Computed values

r2SCAN meta-GGA run on Mg2NbN3 (P-3m1, no. 164) finished: calculated band gap Eg = 0.00 eV